| Formula | Space group | Functional | Remark | Result |
|---|---|---|---|---|
| CaSn2S3 | I4/mmm, no. 139 | r2SCAN | - | average volume per atom 24.3 Å^3/atom |
| Ru2Co3Si10 | R-3m, no. 166 | PET-OMat-S (machine-learned potential) | - | incompressibility 155 GPa |
| Co2IrNi | P4/mmm | LDA | doubtful: it includes the strain energy of another functional's geometry | ΔE_f 0.04 eV atom⁻¹ |
| ScPt2Hg | P4/mmm, no. 123 | vdW-DF3-opt2 | - | DOS within ~0.2 eV of E_F 0.505 states/eV per atom; mean Fermi velocity ⟨v_F⟩ 4.951 10⁵ m/s |